Computed values

Task: estimate the HSE06 result for SrBaSeSO8 in P3m1, No. 156 (remark: doubtful: it includes the strain energy of another functional's geometry).
Answer: mixing energy relative to BaSrS2O8 and BaSrSe2O8 in the P-3m1 structure 5.837 meV per atom